orthorhombic Pd$_2$Lu$_7$Te$_2$ (Imm2, No. 44), r2SCAN structure, axes a < c < b
functional: PBEsol + Boltzmann transport with a constant mean free path
remark: not checked against measurements
three-axis average of the transverse orbital MR at a field-mean free path product of 100 T nm: 2.4 %
three-axis average of the transverse orbital MR at a field-mean free path product of 1000 T nm: 91 %
orbital Δρ$_∥$/ρ$_0$ averaged over three axes at Bℓ = 100 T·nm: 1.3 %
orbital Δρ$_∥$/ρ$_0$ averaged over three axes at Bℓ = 1000 T·nm: 34 %